First-principles data

When an O atom (of a hydroxyl; neighbours Zn at 2.01 Å (which has 4 O), Zn at 2.07 Å (5 O), In at 2.48 Å (5 O); H at 0.978 Å; 0.98 Å from the defect) at interstitial H (charge -1; as a hydroxyl; nearest metals Zn at 2.4 Å, Zn at 2.5 Å, Zn at 2.8 Å, Zn at 2.8 Å and Zn at 2.8 Å) in amorphous In-Zn oxide (In:Zn = 1:1) is calculated with r2SCAN (remark: such values missed their lab check; a learned potential made the glass; it may ionize in a larger cell; metals trap two of the electrons, and in HSE06 such forms are almost never as stable as charge +1), the quadrupole coupling C_Q of ¹⁷O is -5.39 MHz and the field-gradient asymmetry η is 0.09.

We ran rev-vdW-DF2 on C<sub>2</sub>H<sub>5</sub> adsorbed on the Rh(111) surface precovered with 5.0 × 10^14 I atoms/cm² (1.01 nm² surface supercell) and found that its shortest bond from adsorbate C to surface Rh is 2.12 Å, its longest C-H bond length within the adsorbate is 1.11 Å and its C-C bond length within the adsorbate is 1.51 Å.

We ran HSE06 on hafnium substituting for aluminum paired with titanium substituting for aluminum in wurtzite aluminum nitride (charge +1, spin 1/2, about Cs symmetry, nucleus: Al with 4 N at 1.87 to 1.91 Å, 2.96 Å from the atom with the most spin, mean of 2 alike) (remark: the isotropic part lacks core polarization) and found that its principal ²⁷Al hyperfine value (smallest in size) is 2.81 MHz, its principal ²⁷Al hyperfine value (middle in size) is 3.11 MHz and its principal ²⁷Al hyperfine value (largest in size) is 4.87 MHz.

When lithium substituting for zinc paired with lithium substituting for zinc in wurtzite zinc(II) oxide (most stable configuration of each charge state) is calculated with HSE06 (remark: the pair may not be bound; not checked against measurements), the transition level above valence band (-1/-2) is 1.08 eV, the pressure coefficient of the transition level's height above the valence band (-1/-2) is -17 meV/GPa and the pressure coefficient of the transition level's depth below the conduction band (-1/-2) is 33 meV/GPa.